First-principles data

[HSE06@PBE] Ga2S2Te (space group I41md): calculated band gap = 2.88 eV
[DFT-LDA] YSnGe (space group Cmcm), at the lattice parameters of YAlGe: calculated band gap = 0.00 eV